DFT results

We ran r2SCAN meta-GGA on a Si vacancy with added H near the interface of nitrided SiO2 on 4H-SiC(11-20) (2.2 Å into the 4H-SiC from interface 1) (remark: one site in one model; one charge is only metastable; the passivant doesn't stay bonded at the defect; the defect moves or rebonds away from this site; includes a wider rearrangement of the stack; its depth differs with its charge; a broken-symmetry spin state; the same calculation in HSE06 missed its lab check) and found that its +1/0 CTL referenced to the 4H-SiC VBM is -0.09 eV.